Al3N2P (Imm2), +1.6% isotropic strain within the (001) plane
functional: LDA
average volume per atom: 13.0 Å³/atom

SrMn2As2 (I4/mmm), under an applied pressure of 0.5 GPa
functional: SevenNet-l3i5 (machine-learned potential)
average volume per atom: 19.1 Å³/atom